{"formula": "Y5PSe5", "sg": "C2/m", "xc": "r2SCAN+rVV10", "average volume per atom [Å³ per atom]": 25}
{"formula": "ZrTiCSe", "sg": "P63mc", "xc": "DFT (r2SCAN)", "average volume per atom [Å³ per atom]": 15}